According to GGA-PBEsol, Zr substituting for Fe in L12 FePd3 (Pm-3m) (1 in 8) has an electronic DOS in a window of about ±0.4 eV centered on the Fermi energy of 0.986 states/eV per atom, a spin polarization ratio near the Fermi energy of -41.29 % and a max. atomic spin moment m$_s$ of 3.360 μB.
According to EV93, a Se-on-Cl substitution in Rb$_2$AuCl (R$\bar{3}$m) (1 in 7) (remark: doubtful: differences from other cells or methods may come from unequal k-meshes, smearings or other settings) has a max. atomic spin moment m$_s$ of 0.504 μB.
According to rVV10, the neutral Ti self-interstitial in TiPt$_4$Se$_5$Te$_5$ (P3m1) (45-atom cell) has an electronic DOS in a window of about ±0.4 eV centered on the Fermi energy of 0.495 states/eV per atom, a spin polarization ratio near the Fermi energy of 8.46 %, a net magnetic moment of the simulation cell (spin only) of 1.499 μB and a max. atomic spin moment m$_s$ of 0.439 μB.
At the r2SCAN meta-GGA level, a Si-on-P substitution in monazite-type bismuth(III) phosphate (P2$_1$/c) (25% Si) shows a lattice parameter along the a axis of 6.525 Å, a cell parameter along the b axis of 7.006 Å, a c of 8.128 Å, an average distance from the dopant site to its 4 nearest neighbors of 1.634 Å and a relative variation of the volume per atom of 0.588 %.
According to r2SCAN meta-GGA, a neutral vacancy on the Cu sublattice in Heusler HfCu$_2$Al (Fm$\bar{3}$m) (32-atom cell) has an electronic DOS in a window of about ±0.4 eV centered on the Fermi energy of 0.277 states/eV per atom.
At the r2SCAN meta-GGA level, a two-dimensional (2D) nanosheet of VTe$_2$H (R3m) (2 layers) shows an electron affinity (EA) of 4.1 eV.
According to GGA-PBEsol, a Zr-on-Ti substitution (next to 6 Al and 6 Ti) in titanium aluminide (Pmma) (1 in 16) has a ΔE$_{sub}$ of 0.2 eV.
According to SCAN+rVV10, Bi substituting for Sb in Y4SiSb2 (I-42d) (1 in 8) has an electronic DOS in a window of about ±0.4 eV centered on the Fermi energy of 0.762 states/eV per atom.
According to r²SCAN+SOC, a neutral vacancy on the Al sublattice (next to 6 Al, 2 Cu and 2 Pt) in Pt$_3$Cu$_2$Al$_{10}$ (I4/mmm) (30-atom cell, from the pure elements) (remark: doubtful: it includes the strain energy of another functional's geometry) has a defect formation enthalpy ΔH$_f$ of 2.5 eV.
According to DD-RSH-CAM, SrSe2 (C2/c) has a calculated maximum gap around the Fermi energy of 1.599 eV and a calculated energy gap between occupied and unoccupied states of 1.599 eV.
According to MACE-MPA-0+D3(BJ) (machine-learned potential), CsTlO$_2$ (R$\bar{3}$m) has a heat of formation of -1.1 eV/atom.
According to GGA-PBEsol, the (010) face of iridium tetrafluoride (Fdd2) (9.5 Å film) has a surface energy γ of 0.6 J/m².
According to r2SCAN meta-GGA, Y$_3$ScSb$_3$Te (Amm2) has an average distance d$_{avg}$ from Y to the 6 nearest atoms of 3.084 Å.
At the HSE06 hybrid DFT level, neutral Ga on the La site in La$_2$Ni$_4$InGa$_3$ (P$\bar{4}$m2) (30-atom cell, from the pure elements) (remark: doubtful: it includes the strain energy of another functional's geometry) shows a defect formation enthalpy ΔH$_f$ of 2.9 eV.
According to mBEEF, neutral Na on the Pd site in NaLuPd$_6$O$_8$ (Pm$\bar{3}$) (32-atom cell, from the pure elements) (remark: doubtful: it includes the strain energy of another functional's geometry) has a defect formation enthalpy ΔH$_f$ of -1.6 eV.
According to GGA-PBEsol, the (100) face of MgPt$_2$Al (I4/mmm) (4.1 Å film) (remark: doubtful) has an electronic DOS in a window of about ±0.2 eV centered on the Fermi energy of 0.499 states/eV per atom.
According to mBEEF, the (100) surface of PtPd8Zn2 (C2/m) (6.7 Å film) has an electronic DOS in a window of about ±0.2 eV centered on the Fermi energy of 1.080 states/eV per atom.
At the r²SCAN+D3(BJ)-ATM level, the (100) face of CaZn$_2$Si$_2$ (I4/mmm) (8.3 Å film) shows a surface energy γ of 1.1 J/m².
According to PET-OMAD-S (machine-learned potential), MgHgS$_2$ (Pmn2$_1$) has a compression modulus of 57 GPa.
According to r2SCAN meta-GGA, the (100) face of CoPTe (Pca2$_1$) (5.8 Å film) has an electron affinity (EA) of 4.6 eV.
At the HSE03 level, the (010) face of GeSi$_5$ (P2$_1$/m) (3.9 Å film, hydrogen-capped) shows a calculated minimum direct energy gap of 2.677 eV.
According to BEEF-vdW, Zr$_2$TiAl$_3$ (P6$_3$/mmc) has an electronic DOS in a window of about ±0.4 eV centered on the Fermi energy of 0.960 states/eV per atom.
According to AM05+U, a Ga-on-Cd substitution (next to 1 S and 3 Se) in MgCd$_5$S$_2$Se$_4$ (R3) (1 in 10) has a calculated maximum gap around the Fermi energy of 0.929 eV and a calculated energy gap between occupied and unoccupied states of 0.000 eV.
At the GGA-PBEsol level, BaRh2In (R-3m) shows a lowest zone-centre optic mode frequency (negative when imaginary) of 49.61 1/cm.
According to HSE06 hybrid DFT, the (010) face of TiHf$_2$NbO$_8$ (Cmmm) (10.2 Å film) has a work function Φ of 4.1 eV.
According to GGA-PBEsol, a Zr-on-Ti substitution in Mg$_2$TiIr$_5$B$_2$ (P4/mbm) (1 in 4) has a ΔE$_{sub}$ of 0.8 eV.
According to TM, a neutral vacancy on the Sr sublattice in Sr$_2$Zn$_4$GaSn$_3$ (P$\bar{4}$m2) (30-atom cell) has an electronic DOS in a window of about ±0.4 eV centered on the Fermi energy of 0.310 states/eV per atom.
At the HISS level, Ba$_2$Pt$_6$SiAs (R$\bar{3}$m) shows an electronic DOS in a window of about ±0.2 eV centered on the Fermi energy of 0.324 states/eV per atom.
At the HSE06 hybrid DFT level, Li$_3$Al$_2$GaO$_6$ (Cm) (remark: doubtful: it includes the strain energy of another functional's geometry) shows an energy of mixing ΔE$_{mix}$ (reference states: LiAlO$_2$ and LiGaO$_2$, both in space group R3m) of -2.889 meV atom⁻¹.
At the HSE06 hybrid DFT level, a (110) film of CaMgY2 (about 8 Å thick (on the ordered crystal's own axes), with Sr for the outermost Ca) shows a work function Φ of 2.9 eV.
At the GGA-PBEsol level, Co$_2$Ni$_3$PtSi$_6$ (Pm) shows a heat of formation of -0.6 eV/atom.
At the HSE06 hybrid DFT level, a Sc-on-Ge substitution in cristobalite-type germanium oxide (P4$_1$2$_1$2) (1 in 8) shows a calculated maximum gap around the Fermi energy of 3.067 eV, a calculated energy gap between occupied and unoccupied states of 2.201 eV, a net magnetic moment of the simulation cell (spin only) of 1 μB and a max. atomic spin moment m$_s$ of 0.431 μB. In the lab, undoped GeO2 (rutile, P42/mnm) shows a band gap of 4.68 eV.